Calculated properties

According to r2SCAN+D3(BJ), ordered WS₀.₅Se₁.₅ (space group C2/m) (+3% biaxial strain in the (100) plane, other dimensions held) has an energy relative to the unstrained cell of 27.03 meV/atom and a mean in-plane stress, positive in tension of 6.945 GPa.
At the PBE level, Fe₇Co₆Ni (space group P2/m) (+0.5% biaxial strain in the (001) plane) shows a density of states within about 0.4 eV of the Fermi level of 0.807 states/eV per atom, a spin polarisation near the Fermi level of -62.54 %, a largest spin moment on one atom of 2.825 μB, an energy relative to the unstrained cell of 0.482 meV/atom and a mean in-plane stress, positive in tension of 1.389 GPa.
At the r2SCAN level, a sheet of Bi2Te3 shows an ionization energy of 5.65 eV.
At the PBEsol level, CuAu-ordered In₀.₅Ga₀.₅Sb (+1% biaxial strain in the (001) plane) shows a lattice constant a of 4.508 Å, a lattice constant c of 6.270 Å, a density of 5.580 g/cm³, a mean distance to the nearest neighbour of 2.716 Å, a shortest distance from Sb to its first shell of neighbours of 2.686 Å and a longest distance from Sb to its first shell of neighbours of 2.808 Å.